compound; space group; system; functional; remark; result; experiment
TiLa₂N₂S₂; I4/mmm; -; revTPSS; -; calculated smallest direct gap 0.412 eV; -
In; P6₃/mmc; -; SCAN; -; average DOS within approximately ±0.2 eV of the Fermi level 0.382 states/eV per atom; -
SmB5C; P4mm; -; SCAN+rVV10; -; V/N 9.5 Å³ per atom; -
chalcopyrite CdSiAs₂; -; -2.25% equibiaxial strain in (100); HSE06; -; "lattice parameter c 10.70 Å; crystal density 5.159 g/cm^3; average nearest-neighbor distance 2.415 Å; shortest bond length from Si to its first coordination sphere 2.339 Å; largest Si–ligand distance in the first coordination shell 2.350 Å; strain along the (100) plane normal 2.196 %"; unstrained CdSiAs2 (chalcopyrite, I-42d): a = 5.884, c = 10.882 Å (298 K), density = 5.117 g/cm³ (X-ray)
BiSc₂LiO₆; R3; R3-ordered, unlike-pair fraction 25%; PBE0; doubtful: it includes the strain energy of another functional's geometry; ΔE relative to the R3 ordered structure (100% unlike pairs) -13.16 meV/atom; -
RTP (TiRbPO₅); -; at 5 GPa; TASK; doubtful; CBM effective mass 2.24 mₑ; -
BiZnPd₅; P4/mmm; -; HSE06; -; average DOS within approximately ±0.2 eV of the Fermi level 0.289 states/eV per atom; -
C2H8ClNOGe; P-1; at 3 GPa; LDA; -; hole conductivity effective mass (directional harmonic mean) 2.245 mₑ; -